DFT results

PBEsol run on HgAg2GeSe2Te2 (C2), gallium dopant on a mercury site (GaHg), 1-in-4 replacement (remark: doubtful: it includes the strain energy of another functional's geometry) finished: ΔE_sub = -0.27 eV
AM05 run on La9ScSn2 (P4/mmm), In substituting for Sn, 1 in 4 (remark: doubtful: it includes the strain energy of another functional's geometry) finished: ΔE_sub = 0.70 eV
r2SCAN+rVV10 run on Sc3SiC (Pm-3m), indium dopant on a silicon site (InSi), 1-in-7 replacement (remark: doubtful: it includes the strain energy of another functional's geometry) finished: ΔE_sub = -0.23 eV
PBEsol run on Heusler AlCo2Ti, mercury dopant on an aluminum site (HgAl), 1-in-8 replacement finished: ΔE_sub = 2.16 eV
SevenNet-l3i5 (machine-learned potential) run on Hf3Zr2Se7Te3 (P3m1), P substituting for Se (site 6 of 7), 1 in 21 (remark: doubtful: it includes the strain energy of another functional's geometry) finished: ΔE_sub = 1.55 eV
r2SCAN+D3(BJ) run on IrGe4 (P3121), rhenium dopant on a germanium site (ReGe) (site 2 of 3), 1-in-24 replacement finished: ΔE_sub = 2.34 eV
MACE-MPA-0+D3(BJ) (machine-learned potential) run on Cu2ZnSnS4 (I-4), As substituting for Zn, 1 in 4 finished: ΔE_sub = 2.72 eV
r2SCAN run on D022 TiAl3 (I4/mmm), Zr substituting for Al (site 1 of 2), 1 in 27 finished: ΔE_sub = 0.48 eV
r2SCAN run on In2Rh (P4/mmm), palladium dopant on a rhodium site (PdRh), 1-in-8 replacement finished: ΔE_sub = 0.15 eV
LDA run on Sn6Ru4Y (I-42m), silicon dopant on a tin site (SiSn) (site 1 of 2), 1-in-18 replacement (remark: doubtful: it includes the strain energy of another functional's geometry) finished: ΔE_sub = -0.31 eV
r2SCAN run on Ga2V3N (P4132), boron dopant on a nitrogen site (B_N), 1-in-4 replacement finished: ΔE_sub = 1.65 eV
HSE06 run on BiNi2ZrSc4 (Fmmm), tin dopant on a bismuth site (SnBi), 1-in-4 replacement finished: ΔE_sub = 0.08 eV
HSE06 run on TaGdO4 (P2/c), ruthenium dopant on a tantalum site (RuTa), 1-in-4 replacement (remark: doubtful: it includes the strain energy of another functional's geometry) finished: ΔE_sub = 7.92 eV
PBEsol run on Pd3Pt2Y (C2/m), iridium dopant on a platinum site (IrPt) (next to 6 Pd and 6 Pt), 1-in-12 replacement finished: ΔE_sub = 0.41 eV
SevenNet-l3i5 (machine-learned potential) run on NiTi2 (Fd-3m), molybdenum dopant on a titanium site (MoTi) (6-fold site), 1-in-16 replacement finished: ΔE_sub = 0.36 eV
HSE06 run on Cs3SbTe3 (R3m), germanium dopant on an antimony site (GeSb), 1-in-4 replacement finished: ΔE_sub = 0.70 eV